First-principles data

Sr4Zr3TiO12 in No. 2, nitrogen replacing oxygen (N_O), Wyckoff 2i, x = 0.24, y = 0.73, z = 0.53, growth conditions giving the defect its lowest formation energy by r²SCAN with HSE06 band edges -> defect formation energy at the valence band maximum (q = +3) -3.39 eV, defect formation energy at the valence band maximum (q = +2) -1.60 eV, defect formation energy at the valence band maximum (q = 0) 2.19 eV, defect formation energy at the valence band maximum (q = -1) 4.01 eV
SbAsTe3(001) surface in No. 12, top layer As, then Te, from the bulk band edges by HSE -> CBM depth below vacuum 4.2 eV
GaCr(BO3)2(10-14) surface in No. 148, top layer 2 O, then GaCrB2O2 by r²SCAN+U -> surface energy σ 1.1 J m⁻²
C4H6ClCuN10(100) surface in No. 13, top layer H, then N by r²SCAN+rVV10 -> half the trace of the surface stress tensor (tensile positive) 0.1 N/m
Y4N2S3 in Pnnm, self-trapped electron by r²SCAN (remark: no self-trapped carrier was found) -> trapping energy E_trap 0.00 eV
perovskite potassium magnesium fluoride, magnesium-on-potassium antisite defect (Mg_K) by r²SCAN with HSE06 band edges -> unpaired-spin count for q = +1 0.00, unpaired-spin count for q = 0 1, unpaired-spin count for q = -1 0.00
Mn2SnS4(010) surface in No. 65, top layer SnS2, then Mn2S2, from the bulk band edges by r²SCAN -> CBM depth below vacuum 4.9 eV
LaAlH6(01-12) surface in No. 166, top layer H, then 2 H by r²SCAN -> position of filled surface states above the valence band edge 0.52 eV, half the trace of the surface stress tensor (tensile positive) 1.4 N/m
Sc2S3 in C2/m, O on S's site, site 4i at 0.26 0 0.76, in the growth that favours it most by r²SCAN with HSE06 band edges -> formation energy (EF = Eg/2) 0.79 eV
hafnium trisulfide in No. 63, bromine replacing sulfur (Br_S), 4c site at fractional coordinates (0, 0.72, 0.25), growth optimized for forming this defect by r²SCAN+rVV10 with HSE06 band edges -> defect formation energy at the valence band maximum (q = +1) 0.51 eV, defect formation energy at the valence band maximum (q = 0) 2.10 eV, defect formation energy at the valence band maximum (q = -1) 3.08 eV, defect formation energy at the valence band maximum (q = -2) 5.02 eV, defect formation energy at the valence band maximum (q = -3) 6.60 eV
YCo3O6 in No. 12, fluorine replacing oxygen (F_O), on the 8j site with fractional coordinates 0.23, 0.33, 0.69 by r²SCAN with HSE06 band edges (remark: further charges may be stable) -> (+/0) defect level above the top of the valence band 2.56 eV, (+/0) defect level below the bottom of the conduction band 1.61 eV, (0/−) defect level above the top of the valence band 3.04 eV, (0/−) defect level below the bottom of the conduction band 1.13 eV
ScMgPd2Ga2 in P-3m1, (0001) surface, ending in half a plane of Mg over PdGa by r²SCAN -> electron work function 3.3 eV